Zn substituting for Ta in amorphous Ni50Ta50, mean over sites | RPBE on r2SCAN geometries (remark: the same calculation in r2SCAN missed its lab check; a learned potential made the glass; only 2 sites gave a value; sites were chosen for an easy hop of the host's atom) | activation energy of the vacancy hop relative to Ta's own (barrier difference less binding) 0.00 eV
Bi substituting for Ta in amorphous Ni50Ta50, mean over sites | r2SCAN (remark: this method missed its lab check; a learned potential made the glass; some hops end in hardly any well; only 2 sites gave a value; sites were chosen for an easy hop of the host's atom) | activation energy of the vacancy hop relative to Ta's own (barrier difference less binding) -1.00 eV
Ge substituting for Ta in amorphous Ni50Ta50, mean over sites | r2SCAN (remark: this method missed its lab check; a learned potential made the glass; only 2 sites gave a value; sites were chosen for an easy hop of the host's atom) | activation energy of the vacancy hop relative to Ta's own (barrier difference less binding) 0.25 eV
Zn substituting for Ta in amorphous Ru50Ta50, mean over sites | RPBE on r2SCAN geometries (remark: the same calculation in r2SCAN missed its lab check; a learned potential made the glass; only 2 sites gave a value; sites were chosen for an easy hop of the host's atom) | activation energy of the vacancy hop relative to Ta's own (barrier difference less binding) -0.60 eV
P on Ta's site in amorphous Cu50Ta50, mean over sites | RPBE on r2SCAN geometries (remark: the same calculation in r2SCAN missed its lab check; a learned potential made the glass; some hops differ from the host atom's; only 1 site gave a value; sites were chosen for an easy hop of the host's atom) | activation energy of the vacancy hop relative to Ta's own (barrier difference less binding) 0.50 eV